| Formula | Space group | Case | Method | Remark | Static dielectric constant κ | experimental value |
|---|---|---|---|---|---|---|
| ZnGaNO | Pca2_1, #29 | - | DFT (PBEsol) | doubtful | 10.4 | - |
| Cu2ZnI3Cl | Cm | - | DFT (PBEsol) | - | 7.2 | - |
| Li2TlGaS4 | I-4 | - | DFT (PBEsol) | - | 9.7 | - |
| LiAg2La3O6 | C2/m, #12 | - | r2SCAN meta-GGA | - | 12.5 | - |
| phenacite-type Ge3N4 | - | - | r2SCAN meta-GGA | - | 9.3 | Ge3N4 (phase not stated): static permittivity 6.5 (film) |
| CsNO3 | R3m | - | DFT (PBEsol) | - | 4.7 | CsNO3 (phase not stated): static permittivity 9.4 (in the basal plane, 298 K, at 500 kHz) |
| CsCuSe | Cmcm | +2.4% uniaxial strain along [100] | DFT (PBEsol) | - | 8.2 | - |
| TeO3 | R-3c | -4.5% biaxial strain in the (11-20) plane | r2SCAN+D3(BJ) | - | 12.1 | - |
| CsKLuInCl6 | R3, #146 | on the lattice of CsKScInCl6 | DFT (PBEsol) | - | 10.5 | - |
| LaCuOTe | P4/nmm | - | r2SCAN meta-GGA | - | 19.3 | - |
| BaSrAlNbO6 | F-43m, #216 | - | DFT (PBEsol) | - | 26.9 | - |
| CaMg7O8 | P3m1, #156 | - | r2SCAN meta-GGA | - | 6.1 | - |
| Al2Se3 | Cc, #9 | -1% biaxial strain in the (001) plane | DFT (PBEsol) | - | 10.0 | - |
| SrGaAlS4 | P4/nbm, #125 | - | DFT (PBEsol) | - | 9.1 | - |
| KTlSSe | I2_12_12_1, #24 | - | DFT (PBEsol) | doubtful | 15.0 | - |
| BaCaZnS3 | Cmcm | - | DFT (PBEsol) | - | 12.6 | - |
| ScGaAl2O6 | R3m, #160 | - | r2SCAN+D3(BJ) | - | 15.5 | - |
| Fr2Li2Hg2TeSe3 | C2, #5 | - | r2SCAN meta-GGA | doubtful | 13.5 | - |
| Ga3BP3As | Amm2 | on the lattice of Ga3BP3Sb | r2SCAN meta-GGA | doubtful | 12.5 | - |
| Na4AgCl5 | R-3m, #166 | - | r2SCAN+D3(BJ)-ATM | - | 6.1 | - |
| TlHBr2 | I4/mcm, #140 | - | DFT (PBEsol) | - | 19.6 | - |
| CaHOF | R3m, #160 | +0.8% biaxial strain in the (0001) plane | r2SCAN+D4 | - | 5.2 | - |
| Lu2Hf2O5Se2 | I4/mmm, #139 | - | r2SCAN+D3(BJ) | - | 16.4 | - |
| CsB3S5 | P1, #1 | - | r2SCAN meta-GGA | - | 5.6 | - |